Calculated properties

Crystal & Space group & System & Method & Remark & Result \\
\hline
the fcc Cu(111) / 4 atomic planes of CsCl-type RuAl(110) / fcc Cu(111) junction & - & listed from the bottom up, matched at 18:8:18 surface cells, strained by up to 1.6%, close-packed rows parallel, the two leads aligned & r²SCAN & an idealized interface & interfacial interlayer distance at the lower Cu/RuAl interface 2.23 Å; minimum Cu-Al distance at the interface between the lower Cu and the RuAl 2.46 Å; minimum Cu-Ru distance at the interface between the lower Cu and the RuAl 2.45 Å \\
amorphous SiOₓ with x = 1.75 (modelled as Si40O70) & - & reaction Si-O + HF → Si-F + H-O of one molecule with one Si-O bond, at one 1.63 Å bond picked for a low transition state, with the attacked Si bonded to 4 O, and the leaving O to 2 Si at an angle of 119° to the bond & r²SCAN on r²SCAN+rVV10 geometries & barely checked against measurements; the glass is a bond-switching model; probably about 0.2 eV too low, to judge by coupled cluster on molecules; the attacked bond doesn't fully break & relative TS energy ΔETS (w.r.t. the gas-phase reactant and guest-free glass) 0.56 eV; E_act with respect to the molecule's most favorable state next to the bond 0.79 eV \\
the asymmetric 40.5° grain boundary (5 -14 3)/(-5 -13 6) (Σ23) in CsCl-type ScAl & - & - & PBEsol + Landauer transport & the same calculation in r2SCAN missed its lab check on pure metals' clean boundaries; may depend on the cell's size; may not be converged & areal resistance 4.36 fΩ m²; R̄ 62.3 %; Landauer G/A 0.1431 ×10¹⁵ S/m² \\
gas-phase dissociative ionization e⁻ + LaCl2(OiPr) → LaCl(OiPr)⁺ + Cl + 2 e⁻ & - & - & ωB97M-V//ωB97X-D3(BJ) & not checked against measurements & thermochemical threshold at 0 K 10.54 eV \\
ordered PbZr₀.₅Ti₀.₅O₃ & R3m, no. 160 & antimony-for-lead substitution (Sb(Pb)), on the 3a site with 9 O neighbours at a mean 2.77 Å & HSE & this charge state isn't settled & closest antimony–oxygen distance, charge state -1 2.10 Å; magnitude of the Sb displacement from its lattice site for defect charge -1 0.26 Å \\
monolayer Ga₂S₃ in the α-In₂Se₃ structure & - & at +1% biaxial strain, in a form with sixfold metals and the middle anion moved along a lattice vector, on the polar form's lattice & LDA & not checked against measurements & ΔE relative to the polar phase 120.74 meV per 5-atom cell \\
gas-phase reaction RuCpEt(CO)2 → RuEt(CO)2 + Cp & - & - & PBE0-D3(BJ) & - & d_min(Ru-C) to the leaving ligand in the reactant 2.265 Å; longest ruthenium-carbon distance to the departing ligand in the reactant 2.274 Å; total WMBO to the leaving ligand 1.09; net Bader charge on the leaving group in the reactant -0.22 e; bond snapping energy (electronic, unrelaxed fragments) 498 kJ/mol \\
RhBi2 & P21/c & r2SCAN structure, axes b < a < c & r²SCAN & - & resistivity-mean free path product ρλ in the constant-λ approximation (from the orientationally averaged conductivity) 58.7 ×10⁻¹⁶ Ω m² \\